Calculated properties

Calculations on initially clean AlN(101̄0) with 2.2 adsorbed HF molecules per nm² (surface area of 0.93 nm² per cell) with r2SCAN+rVV10 (remark: from a provisional projection) yield a mean F-Al ICOHP (added F bonded to 1 Al) of -7.56 eV and a mean F-Al bond order ICOBI (added F bonded to 1 Al) of 0.60.
With r2SCAN+rVV10, we obtain for the originally bare (0001) face of alpha-Al₂O₃ with 7.3 oxygen atoms removed per square nanometer and 2 F put in place of each (surface area of 1.37 nm² per cell) (remark: a rebuilt layer, which a real surface needn't reach; from a provisional projection) a mean F-Al ICOHP (added F bonded to 2 Al) of -5.20 eV and a mean F-Al bond order ICOBI (added F bonded to 2 Al) of 0.37.